Calculations on the etch step (*Ge)GeCl3 + H(g) → *Ge• + GeHCl3(g) (H• breaking the last Ge-Ge back bond) on mono-H-terminated Ge(111), one H per top-layer Ge (1.25 nm² surface cell) with rev-vdW-DF2//r2SCAN+rVV10 (remark: not checked against measurements) yield an energy of adsorption before the reaction step (negative if bound) of -0.04 eV and a ΔE (separated reactants → separated products, best site) of -0.76 eV.